DFT results

Within r2SCAN+U, Ca2MnRhO6 (space group #11) (T = 300 K) is found to have a κ_L ∥ a (within one 100 nm grain) of 4.6 W/m·K, an intragranular κ_lat along the b axis (grain size 100 nm) of 5.6 W/m·K and a single-grain lattice thermal conductivity κ_l (c axis, 100 nm grain) of 5.0 W/m·K.
Within r2SCAN+U, BaV(SO4)2 (space group #148) (T = 300 K) is found to have a κ_L ∥ a (within one 100 nm grain) of 2.5 W/m·K, an intragranular κ_lat along the b axis (grain size 100 nm) of 2.5 W/m·K and a single-grain lattice thermal conductivity κ_l (c axis, 100 nm grain) of 1.8 W/m·K.
MgTeO4 (space group Cmmm) (at 300 K) was studied in r2SCAN, where its κ_L ∥ a (within one 100 nm grain) equals 14 W/m·K, its intragranular κ_lat along the b axis (grain size 100 nm) equals 5.4 W/m·K and its single-grain lattice thermal conductivity κ_l (c axis, 100 nm grain) equals 30 W/m·K.
Within r2SCAN+U, Ag2Mn(BO3)2 (space group #148) (T = 300 K) is found to have a κ_L ∥ a (within one 100 nm grain) of 3.1 W/m·K, an intragranular κ_lat along the b axis (grain size 100 nm) of 3.1 W/m·K and a single-grain lattice thermal conductivity κ_l (c axis, 100 nm grain) of 1.3 W/m·K.
Within r2SCAN, T2-MgAl2C2 (T = 300 K) is found to have a κ_L ∥ a (within one 100 nm grain) of 14 W/m·K, an intragranular κ_lat along the b axis (grain size 100 nm) of 14 W/m·K and a single-grain lattice thermal conductivity κ_l (c axis, 100 nm grain) of 10 W/m·K.
Ba3PtS2 (space group #71) (T = 300 K) was studied in r2SCAN+rVV10, where its κ_L ∥ a (within one 100 nm grain) equals 2.3 W/m·K, its intragranular κ_lat along the b axis (grain size 100 nm) equals 2.8 W/m·K and its single-grain lattice thermal conductivity κ_l (c axis, 100 nm grain) equals 1.8 W/m·K.
Within r2SCAN, Bi2CuIrO8 (space group #65) (T = 300 K) (remark: metallic, and in good metals electrons carry most of the heat; the lattice part leaves out scattering by electrons, so may be too high) is found to have a κ_L ∥ a (within one 100 nm grain) of 4.9 W/m·K, an intragranular κ_lat along the b axis (grain size 100 nm) of 5.2 W/m·K and a single-grain lattice thermal conductivity κ_l (c axis, 100 nm grain) of 4.1 W/m·K.
MnCrO4 (space group Cmcm) (at 600 K) was studied in r2SCAN+U, where its κ_L ∥ a (within one 100 nm grain) equals 3.5 W/m·K, its intragranular κ_lat along the b axis (grain size 100 nm) equals 2.2 W/m·K and its single-grain lattice thermal conductivity κ_l (c axis, 100 nm grain) equals 2.5 W/m·K.
Within r2SCAN+U, MnSnO4 (space group #65) (T = 600 K) is found to have a κ_L ∥ a (within one 100 nm grain) of 11 W/m·K, an intragranular κ_lat along the b axis (grain size 100 nm) of 7.8 W/m·K and a single-grain lattice thermal conductivity κ_l (c axis, 100 nm grain) of 17 W/m·K.
Within r2SCAN+rVV10, AgAl5Se8 (space group #111) (T = 300 K) is found to have a κ_L ∥ a (within one 100 nm grain) of 2.6 W/m·K, an intragranular κ_lat along the b axis (grain size 100 nm) of 2.6 W/m·K and a single-grain lattice thermal conductivity κ_l (c axis, 100 nm grain) of 0.41 W/m·K.
Zn2Sc2O5 (space group #160) (T = 600 K) was studied in r2SCAN, where its κ_L ∥ a (within one 100 nm grain) equals 4.9 W/m·K, its intragranular κ_lat along the b axis (grain size 100 nm) equals 4.9 W/m·K and its single-grain lattice thermal conductivity κ_l (c axis, 100 nm grain) equals 2.5 W/m·K.
Sc5Ge4 (space group #62) (T = 600 K) was studied in r2SCAN (remark: metallic, and in good metals electrons carry most of the heat; by PBEsol, their part is 4.6 W/(m K) at 300 K; the lattice part leaves out scattering by electrons, so may be too high), where its κ_L ∥ a (within one 100 nm grain) equals 1.3 W/m·K, its intragranular κ_lat along the b axis (grain size 100 nm) equals 1.3 W/m·K and its single-grain lattice thermal conductivity κ_l (c axis, 100 nm grain) equals 1.2 W/m·K.
ScOF (space group #14) (T = 600 K) was studied in r2SCAN, where its κ_L ∥ a (within one 100 nm grain) equals 3.1 W/m·K, its intragranular κ_lat along the b axis (grain size 100 nm) equals 2.9 W/m·K and its single-grain lattice thermal conductivity κ_l (c axis, 100 nm grain) equals 3.5 W/m·K.
MoO3 (space group #173) (T = 300 K) was studied in r2SCAN, where its κ_L ∥ a (within one 100 nm grain) equals 4.6 W/m·K, its intragranular κ_lat along the b axis (grain size 100 nm) equals 4.6 W/m·K and its single-grain lattice thermal conductivity κ_l (c axis, 100 nm grain) equals 6.2 W/m·K.
Within r2SCAN, Bi5CuS8 (space group #5) (T = 300 K) is found to have a κ_L ∥ a (within one 100 nm grain) of 0.86 W/m·K, an intragranular κ_lat along the b axis (grain size 100 nm) of 1.5 W/m·K and a single-grain lattice thermal conductivity κ_l (c axis, 100 nm grain) of 0.65 W/m·K.
Within r2SCAN+U, SrFe2(SO3)4 (space group P2/m) (at 600 K) is found to have a κ_L ∥ a (within one 100 nm grain) of 1.3 W/m·K, an intragranular κ_lat along the b axis (grain size 100 nm) of 2.2 W/m·K and a single-grain lattice thermal conductivity κ_l (c axis, 100 nm grain) of 1.2 W/m·K.